ordered HfSe0.75S0.25Te, freestanding sheet by PET-OMat-S (machine-learned potential) (remark: doubtful: the cell and its end members may not have kept one structure) -> enthalpy of mixing from the two-dimensional end members HfSeTe and HfSTe of the same structure type -0.490 meV atom⁻¹
ordered HfSe0.25S0.75Te, freestanding sheet by DFT-HSE06 (remark: doubtful: it includes the strain energy of another functional's geometry) -> enthalpy of mixing from the two-dimensional end members HfSeTe and HfSTe of the same structure type -2.742 meV atom⁻¹